Calculated properties

Q: What does PET-OMat-S (machine-learned potential) give for the (100) surface of MoFeRhNi (I-4m2) (7.3 Å film)?
A: The E_surf is 2.64 J m-2.

Task: estimate the r²SCAN result for a (11-20) slab of La2Rh (R-3m, rhombohedral) (film 10.6 angstroms in thickness).
Answer: E_surf 0.91 J m-2

Task: estimate the HSE06 result for a (110) slab of RuIr8 (I4/mmm, tetragonal) (film 17.2 angstroms in thickness) (remark: doubtful: it includes the strain energy of another functional's geometry).
Answer: E_surf 3.33 J m-2

Task: estimate the HSE06 result for a (10-11) slab of Hf10Ga6N (P-31m, trigonal) (film 8.7 angstroms in thickness) (remark: doubtful: it includes the strain energy of another functional's geometry).
Answer: E_surf 2.08 J m-2